DFT results

[DFT-PBEsol] Al2PAs, film, in (110) orientation,, thickness of about 8 Å, with substitution of the outermost As by N: ionization potential (IP) = 5.13 eV
[DFT-HSE06] Pb4SnS5(11-20) in R-3m, 4.2 Å slab: ionization potential (IP) = 5.06 eV
[DFT-HSE06] InGa3AsSb3(11-20) in R3m, 4.3 Å slab: ionization potential (IP) = 5.33 eV
[GAM] Ba4GeBr4 in C2/m, (010) surface, 9.5 Å film: ionization potential (IP) = 2.55 eV
[r²SCAN+D4] InGa4P2As3(100) in I-4m2, 8.0 Å slab: ionization potential (IP) = 5.27 eV
[DFT-r2SCAN] GaSe, As substituting for Se in a sheet, 1 in 18: ionization potential (IP) = 5.78 eV
[rVV10] ZnMoF6 in C2/m, nanosheet, 2-layer-thick film: ionization potential (IP) = 6.37 eV
[DFT-r2SCAN] MgHg3SeTe3(11-20) in R3m, 9.1 Å slab: ionization potential (IP) = 5.44 eV
[rVV10] Ca2PbI6 in P-31m, nanosheet, 3-layer-thick film: ionization potential (IP) = 6.43 eV
[DFT-PBEsol] NiAs-type BaO(10-10) in P63/mmc, 6.5 Å slab: ionization potential (IP) = 2.03 eV [observed: BaO (Fm-3m): ionisation energy = 5 eV (photoemission threshold)]
[DFT-HSE06] HgZn2S3(11-20) in R3m, 5.8 Å slab: ionization potential (IP) = 6.62 eV
[vdW-DF-cx] CsRbAuCl(11-20) in R3m, 12.0 Å slab: ionization potential (IP) = 4.12 eV
[DFT-PBEsol] hollandite-type MnO2(110), 13.7 Å slab (remark: not the ground state): ionization potential (IP) = 6.74 eV
[DFT-PBEsol] TiBr2, Ti-site vanadium in a sheet, 25% V-doped (remark: doubtful: the cell's symmetry or starting geometry may have kept it from a lower structure): ionization potential (IP) = 4.06 eV
[MS-PBEl] LaH2I in P-3m1, nanosheet, 2-layer-thick film: ionization potential (IP) = 6.15 eV
[WC] BiSbSe3, sheet: ionization potential (IP) = 5.67 eV
[DFT-HSE06] Tl2HgSiSe4(100) in I-42m, 11.9 Å slab: ionization potential (IP) = 5.79 eV
[DFT-PBEsol] BaCaCdPAs(100) in Cmc21, 8.7 Å slab: ionization potential (IP) = 3.77 eV
[DFT-HSE06] ScAsTe(010) in Pnma, 7.8 Å slab: ionization potential (IP) = 4.97 eV
[DFT-HSE06] BiSO3F(001) in P21/m, 12.9 Å slab: ionization potential (IP) = 7.19 eV
[HISS] ScGaN2(010) in Cm, 6.7 Å slab: ionization potential (IP) = 5.20 eV
[HSE06+D3] InS in R-3m, nanosheet, 3-layer-thick film: ionization potential (IP) = 6.47 eV
[DFT-PBEsol] Ba3AlN3(0001) in P63/m, 11.1 Å slab: ionization potential (IP) = 2.85 eV
[r²SCAN+D3(BJ)-ATM] MgSi2O5 in Cmcm, (001) surface, 19.2 Å film: ionization potential (IP) = 7.60 eV